DFT-r2SCAN predicts that K2BeSnTe4 (I-42m, no. 121) has a crystal density of 4.55 g cm⁻³, an energy relative to the most stable decomposition products of 29 meV atom⁻¹ and a crystal binding energy relative to isolated atoms of 2.95 eV per atom. DFT-r2SCAN predicts that Fe5Al4Si (C2/m, no. 12) has a crystal density of 5.81 g cm⁻³, an energy relative to the most stable decomposition products of 65 meV atom⁻¹, a crystal binding energy relative to isolated atoms of 4.43 eV per atom and an electronic DOS g(EF) of 0.67 per eV per atom. DFT-r2SCAN gives Nb3Co2Si (Fd-3m, no. 227) a crystal density of 8.16 g cm⁻³, an energy relative to the most stable decomposition products of 64 meV atom⁻¹, a crystal binding energy relative to isolated atoms of 5.91 eV per atom and an electronic DOS g(EF) of 0.75 per eV per atom. DFT-r2SCAN gives Rb2BaNb2O7 (Fmm2) a crystal density of 5.39 g cm⁻³, an energy relative to the most stable decomposition products of -32 meV atom⁻¹ and a crystal binding energy relative to isolated atoms of 5.86 eV per atom. DFT-r2SCAN gives Sr4Ir2O9 (P-3m1, no. 164) a crystal density of 6.74 g cm⁻³, an energy relative to the most stable decomposition products of 76 meV atom⁻¹, a crystal binding energy relative to isolated atoms of 5.21 eV per atom and an electronic DOS g(EF) of 0.16 per eV per atom. r²SCAN+rVV10 gives Ag2HgSnSe4 (Pmn21) a crystal density of 6.39 g cm⁻³, an energy relative to the most stable decomposition products of 13 meV atom⁻¹, a crystal binding energy relative to isolated atoms of 2.91 eV per atom and an electronic DOS g(EF) of 0.00 per eV per atom. Experiment gives it a density of 6.523 g/cm³ (orthorhombic, calculated from X-ray data). DFT-r2SCAN predicts that NaCd (Fd-3m, no. 227) has a crystal density of 4.72 g cm⁻³, an energy relative to the most stable decomposition products of 8 meV atom⁻¹, a crystal binding energy relative to isolated atoms of 1.18 eV per atom and an electronic DOS g(EF) of 0.41 per eV per atom. DFT-r2SCAN predicts that Fe14CoAl (Cmmm, no. 65) has a crystal density of 7.68 g cm⁻³, an energy relative to the most stable decomposition products of 10 meV atom⁻¹, a crystal binding energy relative to isolated atoms of 4.68 eV per atom and an electronic DOS g(EF) of 0.48 per eV per atom. DFT-r2SCAN gives ScZrGe4 (Pmmn, no. 59) a crystal density of 6.47 g cm⁻³, an energy relative to the most stable decomposition products of 1 meV atom⁻¹, a crystal binding energy relative to isolated atoms of 4.82 eV per atom and an electronic DOS g(EF) of 0.29 per eV per atom. DFT-r2SCAN gives LuPtAl (P-62m) a crystal density of 11.72 g cm⁻³, an energy relative to the most stable decomposition products of 32 meV atom⁻¹, a crystal binding energy relative to isolated atoms of 5.75 eV per atom and an electronic DOS g(EF) of 0.53 per eV per atom. DFT-r2SCAN gives Mn6Co6Ga3Ge (R-3m) a crystal density of 8.25 g cm⁻³, an energy relative to the most stable decomposition products of 44 meV atom⁻¹, a crystal binding energy relative to isolated atoms of 3.98 eV per atom and an electronic DOS g(EF) of 0.51 per eV per atom. DFT-r2SCAN gives RbDyO2 (R-3m, no. 166) a crystal density of 6.82 g cm⁻³ and an energy relative to the most stable decomposition products of -110 meV atom⁻¹. DFT-r2SCAN predicts that MnNi5 (Cmmm) has a crystal density of 8.80 g cm⁻³, an energy relative to the most stable decomposition products of 7 meV atom⁻¹, a crystal binding energy relative to isolated atoms of 4.54 eV per atom and an electronic DOS g(EF) of 0.63 per eV per atom. DFT-r2SCAN gives Si2BP (I-42d, no. 122) a crystal density of 2.68 g cm⁻³, an energy relative to the most stable decomposition products of 36 meV atom⁻¹ and a crystal binding energy relative to isolated atoms of 4.93 eV per atom. DFT-r2SCAN predicts that Ca4Ta2O9 (P-3c1, no. 165) has a crystal density of 5.49 g cm⁻³, an energy relative to the most stable decomposition products of 16 meV atom⁻¹ and a crystal binding energy relative to isolated atoms of 6.63 eV per atom. revTPSS gives Zr3Ga5 (Cmcm, no. 63) a crystal density of 7.42 g cm⁻³ and an electronic DOS g(EF) of 0.36 per eV per atom. DFT-r2SCAN gives SrZnSi (P63/mmc, no. 194) a crystal density of 4.21 g cm⁻³, an energy relative to the most stable decomposition products of -58 meV atom⁻¹, a crystal binding energy relative to isolated atoms of 3.16 eV per atom and an electronic DOS g(EF) of 0.17 per eV per atom. Experimentally, SrZnSi (P63/mmc) has a density of 4.13 g/cm³ (Ni2In type, direct density measurement). DFT-r2SCAN gives MgCdZn2S4 (Pc) a crystal density of 3.79 g cm⁻³, an energy relative to the most stable decomposition products of 14 meV atom⁻¹ and a crystal binding energy relative to isolated atoms of 3.29 eV per atom. DFT-r2SCAN gives Zr2NiP (P21/m) a crystal density of 6.76 g cm⁻³, an energy relative to the most stable decomposition products of -34 meV atom⁻¹, a crystal binding energy relative to isolated atoms of 5.93 eV per atom and an electronic DOS g(EF) of 0.59 per eV per atom. DFT-r2SCAN gives SrPd3O6 (Cmmm, no. 65) a crystal density of 6.89 g cm⁻³, an energy relative to the most stable decomposition products of -2 meV atom⁻¹, a crystal binding energy relative to isolated atoms of 4.21 eV per atom and an electronic DOS g(EF) of 0.07 per eV per atom. r²SCAN+rVV10 predicts that BaGa (R-3m, no. 166) has a crystal density of 4.46 g cm⁻³, an energy relative to the most stable decomposition products of 18 meV atom⁻¹, a crystal binding energy relative to isolated atoms of 3.11 eV per atom and an electronic DOS g(EF) of 0.31 per eV per atom. DFT-r2SCAN gives Sr2Cu5Al5 (Cmmm, no. 65) a crystal density of 4.97 g cm⁻³, an energy relative to the most stable decomposition products of 54 meV atom⁻¹, a crystal binding energy relative to isolated atoms of 3.69 eV per atom and an electronic DOS g(EF) of 0.41 per eV per atom. DFT-r2SCAN predicts that CaFe2O4-type SrIn2O4 has a crystal density of 6.81 g cm⁻³, an energy relative to the most stable decomposition products of -65 meV atom⁻¹ and a crystal binding energy relative to isolated atoms of 4.79 eV per atom. DFT-r2SCAN predicts that In4Sb2S9 (P21/m, no. 11) has a crystal density of 4.28 g cm⁻³, an energy relative to the most stable decomposition products of 78 meV atom⁻¹ and a crystal binding energy relative to isolated atoms of 3.29 eV per atom.